Calculated properties

## amorphous phase of In-Ga-Zn-O with 1:1:2 cation stoichiometry, O atom (bonded to 2 Ga and 1 Zn; 3.48 Å from the defect) at interstitial H (charge -1; as a hydroxyl; nearest metals Ga at 2.3 Å, Zn at 2.4 Å, In at 3.0 Å, Ga at 3.1 Å and In at 3.1 Å)
LAK on r2SCAN geometries results
remark: such values missed their lab check; a learned potential made the glass; it may ionize in a larger cell; metals trap two of the electrons, and in HSE06 such forms are almost never as stable as charge +1
NQCC C_Q for ¹⁷O: 4.32 MHz